{"compound": "ZrSiAs", "space_group": "P4/nmm", "method": "r2SCAN", "phonon-limited resistivity at 300 K along the best direction in r2SCAN [μΩ cm]": 14.46, "ratio of the highest to the lowest resistivity by direction in r2SCAN": 5.99, "phonon-limited resistivity at 77 K by Ziman's formula [μΩ cm]": 2.49, "rise of the phonon-limited resistivity with temperature at 300 K in r2SCAN [% per K]": 0.38, "Drude lifetime of the electrons at 300 K in r2SCAN [fs]": 10.0, "plasma energy in r2SCAN [eV]": 4.95}
{"compound": "melonite (nickel ditelluride)", "method": "r2SCAN", "phonon-limited resistivity at 300 K along the best direction in r2SCAN [μΩ cm]": 25.40, "ratio of the highest to the lowest resistivity by direction in r2SCAN": 1.08, "phonon-limited resistivity at 77 K by Ziman's formula in r2SCAN [μΩ cm]": 5.22, "rise of the phonon-limited resistivity with temperature at 300 K in r2SCAN [% per K]": 0.347, "Drude lifetime of the electrons at 300 K in r2SCAN [fs]": 8.6, "plasma energy in r2SCAN [eV]": 4.68}
{"compound": "intermetallic ZrNiPd2", "space_group": "P4/mmm, no. 123", "method": "r2SCAN", "phonon-limited resistivity at 300 K along the best direction in r2SCAN [μΩ cm]": 15.53, "ratio of the highest to the lowest resistivity by direction in r2SCAN": 1.72, "phonon-limited resistivity at 77 K by Ziman's formula in r2SCAN [μΩ cm]": 3.56, "rise of the phonon-limited resistivity with temperature at 300 K in r2SCAN [% per K]": 0.357, "Drude lifetime of the electrons at 300 K in r2SCAN [fs]": 35.4, "plasma energy in r2SCAN [eV]": 2.53}
{"compound": "intermetallic TiCoAl5", "space_group": "P4/mmm, no. 123", "method": "r2SCAN", "phonon-limited resistivity at 300 K along the best direction in r2SCAN [μΩ cm]": 10.05, "ratio of the highest to the lowest resistivity by direction in r2SCAN": 1.39, "phonon-limited resistivity at 77 K by Ziman's formula [μΩ cm]": 0.99, "rise of the phonon-limited resistivity with temperature at 300 K in r2SCAN [% per K]": 0.40, "Drude lifetime of the electrons at 300 K in r2SCAN [fs]": 21.2, "plasma energy in r2SCAN [eV]": 4.57}
{"compound": "intermetallic YAuIn", "space_group": "P-62m, no. 189", "method": "r2SCAN", "phonon-limited resistivity at 300 K along the best direction in r2SCAN [μΩ cm]": 16.46, "ratio of the highest to the lowest resistivity by direction in r2SCAN": 6.19, "phonon-limited resistivity at 77 K by Ziman's formula in r2SCAN [μΩ cm]": 8.00, "rise of the phonon-limited resistivity with temperature at 300 K in r2SCAN [% per K]": 0.343, "Drude lifetime of the electrons at 300 K in r2SCAN [fs]": 11.2, "plasma energy in r2SCAN [eV]": 3.42}
{"compound": "intermetallic CeNiBe", "space_group": "P-62m, no. 189", "method": "r2SCAN", "phonon-limited resistivity at 300 K along the best direction in r2SCAN [μΩ cm]": 47.29, "ratio of the highest to the lowest resistivity by direction in r2SCAN": 1.75, "phonon-limited resistivity at 77 K by Ziman's formula in r2SCAN [μΩ cm]": 12.76, "rise of the phonon-limited resistivity with temperature at 300 K in r2SCAN [% per K]": 0.35, "Drude lifetime of the electrons at 300 K in r2SCAN [fs]": 8.2, "plasma energy in r2SCAN [eV]": 3.01}
{"compound": "ytterbium copper germanide YbCu2Ge2", "space_group": "I4/mmm, no. 139", "method": "r2SCAN", "phonon-limited resistivity at 300 K along the best direction in r2SCAN [μΩ cm]": 7.85, "ratio of the highest to the lowest resistivity by direction in r2SCAN": 1.47, "phonon-limited resistivity at 77 K by Ziman's formula in r2SCAN [μΩ cm]": 1.78, "rise of the phonon-limited resistivity with temperature at 300 K in r2SCAN [% per K]": 0.36, "Drude lifetime of the electrons at 300 K in r2SCAN [fs]": 20.3, "plasma energy in r2SCAN [eV]": 4.91}
{"compound": "strontium nickel silicide SrNiSi3", "space_group": "I4mm, no. 107", "method": "r2SCAN", "phonon-limited resistivity at 300 K along the best direction in r2SCAN [μΩ cm]": 16.72}
{"compound": "SrNi2P2", "space_group": "I4/mmm", "method": "r2SCAN", "phonon-limited resistivity at 300 K along the best direction in r2SCAN [μΩ cm]": 23.99}
{"compound": "intermetallic YHg3", "space_group": "P63/mmc, no. 194", "method": "r2SCAN", "phonon-limited resistivity at 300 K along the best direction in r2SCAN [μΩ cm]": 26.44}
{"compound": "intermetallic LiCa2Ga", "space_group": "Fm-3m, no. 225", "method": "r2SCAN", "phonon-limited resistivity at 300 K along the best direction in r2SCAN [μΩ cm]": 75.43, "ratio of the highest to the lowest resistivity by direction in r2SCAN": 1, "phonon-limited resistivity at 77 K by Ziman's formula in r2SCAN [μΩ cm]": 14.12, "rise of the phonon-limited resistivity with temperature at 300 K in r2SCAN [% per K]": 0.35, "Drude lifetime of the electrons at 300 K in r2SCAN [fs]": 11.1, "plasma energy in r2SCAN [eV]": 2.42}
{"compound": "CsCaAuHg3", "space_group": "P3m1", "method": "r2SCAN", "phonon-limited resistivity at 300 K along the best direction in r2SCAN [μΩ cm]": 36.34, "ratio of the highest to the lowest resistivity by direction in r2SCAN": 5.42, "phonon-limited resistivity at 77 K by Ziman's formula in r2SCAN [μΩ cm]": 11.93, "rise of the phonon-limited resistivity with temperature at 300 K in r2SCAN [% per K]": 0.34, "Drude lifetime of the electrons at 300 K in r2SCAN [fs]": 6.7, "plasma energy in r2SCAN [eV]": 3.82}